Calculated properties

Nb2W3Mo4 (P-3m1, No. 164), ε_biax = -0.5% in the (0001) plane; HISS; calculated band-gap energy 0.00 eV
Cu7Al (P-6m2, No. 187), lattice parameters set to Zn7Al values; MS0; calculated band-gap energy 0.00 eV
Mg2Zn3S5 (I-4m2, No. 119), lattice parameters set to Mg2Zn3Se5 values; HSE06 hybrid DFT; calculated band-gap energy 3.03 eV
SrPtAs2O8 (C2/m, No. 12); TPSSh; calculated band-gap energy 2.68 eV
TaPd2Ni (P4/mmm, No. 123), ε_biax = -3.6% in the (001) plane; r2SCAN meta-GGA; calculated band-gap energy 0.00 eV
VNbO5 (P4/nmm, No. 129); MN12-SX; calculated band-gap energy 3.31 eV
In3Al2P3As2 (Imm2, No. 44); TASK; calculated band-gap energy 1.86 eV
TeSe2 (R-3m, No. 166); r²SCAN+D3(BJ); calculated band-gap energy 0.23 eV